Computed values

Q: What does ωB97X-D3(BJ) give for gaseous HNO3⁺ (doublet, in loosely held pieces, cation of: nitric acid)?
A: The ZPVE is 0.615 eV, the lowest vibrational frequency in the harmonic approximation is 131 cm⁻¹ and the highest harmonic vibrational frequency is 3739 cm⁻¹.

Q: What does TASK give for H interstitial near the amorphous HfO$_{2}$/amorphous InGaZn$_{4}$O$_{7}$ interface (on the a-InGaZn$_{4}$O$_{7}$ side, 5.8 Å from interface 1, bonds: 1 O at charge +1, 1 In at charge -1) (remark: one site in one model; shallow levels aren't counted)?
A: The stable defect charge from VBM to CBM of amorphous InGaZn$_{4}$O$_{7}$ is 1 e.